Simulation summary

rhombohedral Al4CoIr2La (R-3m), iron atom occupying an iridium lattice site, 1/8 substitution / PET-OMat-S (machine-learned potential) / ΔE_sub: 1.76 eV